crystal, symmetry, system, theory, remark, result
isolated slab with 8 metal-atom layers built from bulk ferroelectric Pca21 Hf0.5Zr0.5O2 in the (101) orientation, -, "polarization along c, Hf and Zr on alternating planes, (1×2) surface cell of 74 Å² with 1 extra F⁻ on the positive side and 1 F on O sites on the negative side", one-shot HSE06 on r2SCAN+rVV10 orbitals and geometries, not checked against measurements; includes the effect of the field from its faces' net charge; the bare film is only metastable, "ΔE per added surface charge pair vs. the bare slab (HF consumed, H2O released, ΔE < 0 is favorable) -4.563 eV"
gas-phase dissociation RuH(hfac)(CO)2⁻ → RuH(CO)2⁻ + hfac, -, hfac: hexafluoroacetylacetonato, ωB97M-V//ωB97X-D3(BJ), not checked against measurements, E_diss at 0 K 4.98 eV
dissociation step [Co(C2O4)(H2O)4]⁺ = [Co(C2O4)(OH)(H2O)3] + H⁺ (aqueous), -, "ligand, in any protonation state: oxalate", ωB97M-V/SMD//B3LYP-D4 with 12 explicit outer waters, this method missed its lab check; the method's mean absolute error on like measurements is 1.6 log units, pKa value at 25 °C 5.3; standard Gibbs free energy change for the reaction at 25 °C 30.2 kJ mol⁻¹
MgZnO2, Pmc21, "B replacing Zn, ordered compound, μi set to the pure elements", rev-vdW-DF2 with HSE06 band edges, not checked against measurements, ΔHf (EF = E_VBM + Eg/2) -2.02 eV; stable charge state q at midgap EF 1 e